Computed values

crystal	space group	case	theory	remark	result
zinc-blende Si0.5Ge0.5	-	Co incorporated on the Si sublattice, an ordered alloy, charge 0, spin 1/2, about C3v symmetry, nucleus: Si with 4 Ge at 2.40 to 2.41 Å, 3.89 Å from the atom with the most spin, mean of 6 alike	DD-PBE0 on HSE06 geometries	may be spin-contaminated	N↑ − N↓ in the atom's Voronoi cell -0.015 electrons
h-BN	P6_3/mmc	pair made of O incorporated on the N sublattice and H at an interstitial site, at the measured lattice, charge +1, spin 1/2, about Cs symmetry, nucleus: N with 3 B at 1.44 to 1.46 Å, 2.16 Å from the atom with the most spin, mean of 2 alike	DD-PBE0 on HSE06 geometries	-	¹⁴N isotropic hyperfine coupling constant 12.5 MHz; dipolar hyperfine coupling T of ¹⁴N (A∥ = A_iso + 2T) 7.75 MHz; ¹⁴N quadrupole coupling constant e²qQ/h 0.74 MHz; N↑ − N↓ in the atom's Voronoi cell 0.138 electrons
In-Ga-O in the amorphous phase (In:Ga at. ratio 1:1)	-	O atom (bonded to 1 In and 3 Ga; 3.93 Å from the defect) at interstitial H (charge +1; as a hydroxyl; nearest metals Ga at 2.5 Å, In at 2.6 Å, Ga at 2.6 Å, Ga at 2.7 Å and In at 2.8 Å)	r2SCAN meta-GGA	not checked against measurements; a learned potential made the glass; includes a lasting rearrangement of the glass; without the cell's charged background, about 0.2 eV higher per unit of positive charge; with the core hole its sign may differ	O 1s binding energy shift without final-state effects, relative to the O average in the defect-free film -0.30 eV; initial-state ΔBE(O 1s) vs. the same atom without the defect 0.14 eV
OH-terminated amorphous SiO2 (4.1 OH nm⁻²)	-	band of the wag of CH2 bonded to two C (mixed with the C-C stretch of CH bonded to two C and Ru; bend of CH bonded to two C and Ru; one mode per cell) at the reacting site before the step O-H* + O-Ru(EtCp)* → (O)2Ru* + EtCpH (earlier: Ru(EtCp)(dmpd) binds at O-H and loses dmpd as Hdmpd; dmpd = 2,4-dimethylpentadienyl), cell covering 1.5 square nanometres	r²SCAN+rVV10	not checked against measurements; one small patch, and a learned potential made the glass	IIR per cell (E ⊥ surface) 0.0 km/mol
3C-SiC	F-43m	interstitial H, net spin 1 μB at charge 0 and 0 μB at charge -1, in a metastable form at charge 0	HISS	one charge is never the lowest (negative U); this method missed its lab check	acceptor ionization energy (0/-) 1.30 eV; (0/-) CTL below the CBM 1.45 eV
polar orthorhombic ZrO2 whose cation sites are 12.5% Y and 6.25% Si, with 3.12% of the O sites vacant to compensate	-	zero stress, one Zr26Y4Si2O62 special quasirandom structure (SQS)	r²SCAN+rVV10	-	average anion off-centring along the polar direction, relative to the fluorite sites 0.229 angstrom
the transition state of the gas-phase abstraction Rh(EtCp)(chd) + Br → Rh(cyclo[C(CHCH3)CHCHCHCH])(chd) + HBr	-	doublet path; chd: 1,3-cyclohexadiene	ωB97X-D3(BJ)	-	d(C–H) of the breaking bond 1.46 angstrom; Mayer bond order of the breaking C–H bond 0.38; incipient Br–H bond distance 1.61 angstrom; MBO(Br···H) for the bond being formed 0.62
amorphous Si40O70 cell representing SiOₓ at x = 1.75	-	reaction Si-Si + NH3 → Si-NH2 + H-Si of one molecule with one Si-Si bond, a single Si–Si bond, 2.3 Å, chosen for a low product, whose attacked Si has 3 O and 1 Si nearest neighbours and whose leaving Si has 3 O and 1 Si at angles of 110°, 110° and 111° to it	r²SCAN on r²SCAN+rVV10 geometries	barely checked against measurements; the glass is a bond-switching model; other bonds change too; probably about 0.2 eV too low, to judge by coupled cluster on molecules	transition-state energy relative to the gas-phase molecule and pristine glass 2.43 eV; ΔE‡ relative to the molecule's lowest minimum beside the bond 2.28 eV
F at a subsurface interstitial site of the Si/Ti-terminated Ti5Si3(0001) surface	-	F coverage 10.4 atoms/nm² (5 per cell), most weakly bound atom at its most stable subsurface site within 2.15 Å of the surface, the rest staying adsorbed	BEEF-vdW on rescaled rev-vdW-DF2 geometries	the same calculation in rev-vdW-DF2 missed its lab check on pure metals; reference state: metastable, as a structure with one of the layer's atoms under the surface lies lower	relative energy vs. surface F -1.26 eV
Ir(111), with a quarter layer of O in fcc hollows (2×2)	-	band of the antisymmetric Ru-C stretch of CH bonded to two C and Ru (mixed with the skeletal bend at Ru bonded to 10 C; skeletal bend at C bonded to three C and Ru; the higher in wavenumber of 2 such; one mode per cell) at the reacting site after the step Ru(EtCp)2 → C14H17Ru* + H* (Ru(EtCp)2 dissociates at a C-H bond of an ethyl's CH3), cell covering 1.0 square nanometres	GGA-PBEsol	such values missed their lab check in r2SCAN+rVV10; the product may have lower forms	harm. freq. 452 1/cm
clean In2O3(111) (bixbyite, space group Ia-3)	-	reacted SiH2I2 (split into H2ISi (on O) and I (on In)), coverage 0.56 × 10¹⁴ cm⁻²	r²SCAN on r²SCAN+rVV10 geometries	other products may be lower	ΔVL on adsorption with respect to the adsorbate-free substrate -0.14 eV
rock salt-type GaN:Cr (16.7% of cations)	-	zero stress, one Ga40Cr8N48 special quasirandom structure (SQS)	GGA-PBEsol	the same calculation in r2SCAN+rVV10 missed its lab check; an electronic state is unsure	relative energy with respect to the wurtzite phase 532.3 meV per formula unit
the aqueous cleavage of the Si-Si bond of SiH3-SiH3 (a cluster model of silicon) by HF	-	1 further explicit water, etchant at 1 mol/L, direct path with no adduct	ωB97M-V/SMD//B3LYP-D4	this method missed its lab check	relative electronic energy of the pre-reactive complex (separated reactants set to zero) -8.4 kJ/mol; product complex (PC) electronic energy relative to infinitely separated reactants -103.8 kJ/mol
amorphous oxide with a metal composition of In:Ga:Zn = 1:1:4	-	In atom (neighbours O at 2.02, 2.05, 2.09 and 2.12 Å; nearest metal Zn at 3.06 Å; 2.63 Å from the defect) at an O vacancy (charge +2; the missing O was bonded to 1 In, 1 Ga and 2 Zn; nearest metals Zn at 2.6 Å, In at 2.6 Å, Ga at 2.7 Å, Zn at 2.8 Å and Ga at 3.2 Å)	r²SCAN ΔSCF	not checked against measurements; a learned potential made the glass; without the cell's charged background, about 0.2 eV higher per unit of positive charge	In 3d chemical shift in binding energy, referenced to the average of all In sites in the defect-free film 0.60 eV
gaseous Ta(OEt)4	-	name: tetraethoxotantalum	G0W0@ωB97X-D3(BJ)//ωB97X-D3(BJ)	not checked against measurements	binding energy of the occupied level numbered 7 from the HOMO, degenerate sets counted once 13.2 eV; binding energy of the occupied level numbered 8 from the HOMO, degenerate sets counted once 13.5 eV; binding energy of the occupied level numbered 9 from the HOMO, degenerate sets counted once 14.1 eV; binding energy of the occupied level numbered 10 from the HOMO, degenerate sets counted once 14.4 eV; binding energy of the occupied level numbered 11 from the HOMO, degenerate sets counted once 15.4 eV; binding energy of the occupied level numbered 12 from the HOMO, degenerate sets counted once 15.9 eV
clean (111) surface of germanium in its 2×2 adatom reconstruction	-	reaction B(CH3)3(g) → B(CH3)2* + CH3* (dissociative adsorption; B(CH3)2 goes to the Ge rest atom and CH3 to the Ge adatom) at an adatom and the nearest rest atom (bare Ge and bare Ge), cell cross-section 1.66 nm² parallel to the surface	r²SCAN+rVV10	this method missed its lab check on barriers	activation energy with respect to the adsorbed reactant 1.03 eV; ΔE‡ measured from the infinitely separated reactants 0.58 eV; reverse activation barrier Ea(rev) 1.20 eV; max(Ej − Ei) over all states i and later states j of the reaction path 1.03 eV
Mn_5/Si(100)-p(2×2), clean, asymmetric dimers	-	lowest total energy among the structures sampled, no cluster-surface reaction	rev-vdW-DF2	the same calculation in r2SCAN+rVV10 missed its lab check; an atom lies within the surface; the flat form isn't level	E_bind per atom, free-atom reference (positive = stable) 3.11 eV
monoclinic indium gallium zinc oxide (InGaZnO4)	P2/m	pair made of N incorporated on the O sublattice and a Zn-on-Ga antisite defect, cations ordered, O site, first shell of 1 Ga + 3 In with mean distance 2.15 Å, m_tot = 1 μB at q = +3 and 2 μB at q = +2, metastable (not lowest-energy) state at q = +2	HISS	it has rearranged away from the named sites; an unsure charge correction; this method missed its lab check	(3+/2+) CTL above the VBM 3.55 eV; (3+/2+) CTL below the CBM 0.49 eV
clean Co(0001) single-crystal surface	-	ordered monolayer of the thiol C12H26S (R-SH → RS* + ½ H2, R = dodecyl), packing density 3.81 molecules/nm², 1 per supercell	BEEF-vdW on rev-vdW-DF2 geometries	not checked against measurements	energy change per molecule on reaction of the gas with the uncoated surface (negative if energy is released) -1.92 eV; φ (uncoated substrate) 5.14 eV
thermal ALD of Rh on Rh(100) from Rh(acetylacetonate)(CO)2, followed by HCOOH	-	doses: 10 Pa for 2 s then 100 Pa for 10 s, with 5 s purges, acac: acetylacetonate	a mean-field microkinetic model on optB88-vdW//rev-vdW-DF2 (worse than guessing on published processes)	this model missed its lab check; the model has no sink for the precursor's carbon, so any that stays limits growth; saturation is unsure, as dense layers rebuild the surface; no growth of Rh, with solid C favoured; that may be false, as this functional puts deposition too far uphill	net GPC (Rh, 100 °C) 0.00 atoms/nm²; net GPC (Rh, 200 °C) 0.00 atoms/nm²
amorphous oxide with a metal composition of In:Ga:Zn = 2:1:2	-	Ga atom (bonded to 4 O; 2.98 Å from the defect) at two interstitial H from a split H2 (charge 0; as one H on metal and a hydroxyl; the metals nearest to either H are In at 1.9 Å, Zn at 2.4 Å, Zn at 2.4 Å, Zn at 2.5 Å and Zn at 2.5 Å)	r2SCAN meta-GGA	not checked against measurements; a learned potential made the glass; with the core hole its sign may differ	Ga 1s binding energy shift without final-state effects, relative to the Ga average in the defect-free film -0.28 eV; initial-state ΔBE(Ga 1s) vs. the same atom without the defect 0.03 eV
tetragonal ordered AlSb0.5As0.5	P-4m2	P incorporated on the As sublattice, chemically ordered alloy, elemental reservoirs (Δμi = 0 for all species)	r²SCAN+rVV10 with HSE06 band edges	not checked against measurements	formation energy (EF = Eg/2) -0.08 eV; thermodynamically stable charge state at EF = E_VBM + Eg/2 0.00 e
first intermediate (INT1) of the HF2⁻-induced Si-Si bond cleavage in SiF3-Si(OH)3 (silicon cluster model) in water	-	3 further explicit waters, etchant at 1 mol/L, associative path; at this point: adduct	ωB97M-V/SMD//B3LYP-D4	-	WBI(Si–Si_leaving) 0.81; IAO atomic charge at the Si centre 1.59 e; charge of the departing Si atom in the intrinsic atomic orbital basis 1.44 e
wurtzite AlN	P6_3mc	Cr incorporated on the Al sublattice, charge +2, spin 1/2, about Cs symmetry, nucleus: Al with 4 N at 1.87 to 1.98 Å, 3.12 Å from the atom with the most spin	PBEsol on HSE06 geometries	-	quadrupole coupling constant CQ(²⁷Al) 8.97 MHz; N↑ − N↓ in the atom's Voronoi cell 0.002 electrons